At the PBEsol level, WPdNi₆ in P4/mmm shows an atomic volume of 11.5 Å³/atom. At the HSE06 level, silver thioaluminate in R3m shows an E_onset (α = 10 μm⁻¹) of 3.775 eV, a reflectivity R(λ = 589 nm) of 19.75 %, an index of refraction n for 589 nm light of 2.599, an extinction coefficient at 589 nm of 0.000, an index of refraction n for 193 nm light of 2.681 and an extinction coefficient at 193 nm of 1.282. In the lab, AgAlS2 (chalcopyrite, I-42d) shows a refractive index of 2.3. At the r2SCAN+D3(BJ) level, W₃MoSe₄Te₄ in Pm (-1.5% biaxial strain in the (001) plane) shows an atomic volume of 23.6 Å³/atom. At the LDA level, Y₄Co₄Ga in C2/m shows a near-Fermi-level density of states (DOS, window half-width ≈ 0.2 eV) of 0.930 states/eV per atom. At the Stillinger-Weber (force field) level, Cd₅Zn₂Te₇ in R3m shows an atomic volume of 32.2 Å³/atom. According to PBEsol, Co2CuAl in P4/mmm has a compression modulus of 197 GPa. At the WC level, NiVO₄ in P2/c (at 1.5 GPa) shows a near-Fermi-level density of states (DOS, window half-width ≈ 0.4 eV) of 0.422 states/eV per atom, a degree of spin polarisation around E_F of 40.26 % and a largest local spin magnetic moment μ_spin of 0.700 μ_B. At the r2SCAN level, GaAlNSb in Pmc2₁ shows an atomic volume of 18.4 Å³/atom. At the HISS level, Anh-B (Mg₁₄Si₅O₂₄) shows a theoretical direct band gap of 7.941 eV. According to HSE06+D3, C₈H₁₀ in Pbca (-4.5% biaxial strain in the (100) plane) (remark: without LO-TO splitting) has an ω_max(Γ) of 3437 cm-1. According to r2SCAN, Ba₄Pt in Pm-3m (+1.5% biaxial strain in the (001) plane, other dimensions held) has an average nearest-neighbor distance ⟨d_NN⟩ of 3.478 Å, a minimum distance from Pt to its nearest neighbors of 3.188 Å and a longest Pt–X distance (X = first-shell neighbor) of 3.236 Å. At the PBEsol level, SrCoSn₂Ge in I4mm shows a minimum optical phonon frequency ω_min at the Γ point (imaginary modes negative) of 77.58 cm-1. According to HSE12, Na2PdBr6 in R-3 has a theoretical direct band gap of 2.197 eV. According to optB88-vdW, BaCu2O2 in I41/amd (+3% uniaxial strain along [001], other dimensions held) has a theoretical direct band gap of 1.839 eV. At the PBEsol level, cubic perovskite KYbF₃ (remark: 4f levels left out) shows an isotropic shear modulus μ (Hill approximation) of 33.42 GPa, a Hill-averaged Young's modulus of 85.94 GPa, an elastic stiffness constant C11 of 160.6 GPa, an elastic stiffness constant C12 of 20.05 GPa and an elastic stiffness constant C44 of 19.27 GPa. According to PBEsol, germanium(IV) oxide in Pbca has a hole effective mass (harmonic mean over directions) of 3.965 m_e and an optical transition energy (median) of 9.953 eV. According to HSE06, Cs₂InCl₅ in P4/mmm (-1% uniaxial strain along [100]) has a m_e* of 0.61 m_e. At the HSE06 level, SbAl3N4 in Cm shows a theoretical direct band gap of 2.631 eV. At the PET-OMAD-S (machine-learned potential) level, Cr₂Ir in Fd-3m (+1% biaxial strain in the (001) plane) shows an atomic volume of 12.1 Å³/atom. At the LDA level, NaAlSe₂ in I-42d (-0.8% uniaxial strain along [110]) shows a theoretical energy band gap of 2.43 eV. At the r2SCAN level, W₂IrPtNi₂ in P4mm shows a formation energy of 0.00 eV per atom. According to vdW-DF-cx, Ge2SnSe2Te2 in C2/m has an atomic volume of 27.6 Å³/atom. At the PBEsol level, ZrHfCrC in P-6m2 shows a near-Fermi-level density of states (DOS, window half-width ≈ 0.2 eV) of 1.013 states/eV per atom, a degree of spin polarisation around E_F of -24.62 % and a largest local spin magnetic moment μ_spin of 0.495 μ_B. According to BEEF-vdW, CaMn₂O₃ in Cmmm has a theoretical energy band gap of 0.00 eV. At the PET-OMAD-S (machine-learned potential) level, Cu₂RhAl₃ in P4/mmm shows a minimum optical phonon frequency ω_min at the Γ point (imaginary modes negative) of 116.5 cm-1. At the HISS level, TaCo₄Al₅ in P4/mmm (+1% biaxial strain in the (001) plane) shows a theoretical energy band gap of 0.00 eV. At the HSE06 level, tristrontium dinitride in C2/m (+3% uniaxial strain along [100]) shows a theoretical direct band gap of 1.476 eV. According to PET-OMat-S (machine-learned potential), LaY4 in R-3m has an atomic volume of 33.3 Å³/atom. At the HSE06 level, Nb₃Pt₂ in P6₃/mmc shows an atomic volume of 19.1 Å³/atom. At the HSE06 level, MgCdZnHgSe4 in Pmm2 shows a theoretical energy band gap of 1.57 eV. According to LDA, Cu₇Ge in Fm-3m (remark: doubtful: it includes the strain energy of another functional's geometry) has a formation energy of 0.00 eV per atom. According to PBEsol, ReHfSe₄ in Cmmm has a near-Fermi-level density of states (DOS, window half-width ≈ 0.2 eV) of 0.702 states/eV per atom, a degree of spin polarisation around E_F of -9.17 % and a largest local spin magnetic moment μ_spin of 0.727 μ_B.